Hg$_3$PbTe$_4$ [P$\bar{4}$3m] by SG4 -> calculated gap between filled and empty levels 0.000 eV
InSeF [C2/m] by LDA -> electron effective mass 0.20 m_e
MgAg2TeSe4 [Imma], (110) surface, 13.9 Å film by PBEsol -> work function 4.86 eV
Ca$_4$CoNi$_3$O$_4$ [Fmmm] by MACE-MPA-0 (machine-learned potential) -> shear modulus (Hill average) 37.19 GPa, Young's modulus (Hill average) 97.00 GPa, highest zone-centre vibration of the computed cell 646.0 cm⁻¹, energy of mixing from CaNiO and CaCoO in the P42/mmc structure -6.719 meV/atom, Poisson's ratio (Hill average) 0.304, longitudinal speed of sound in a polycrystal 5.782 km/s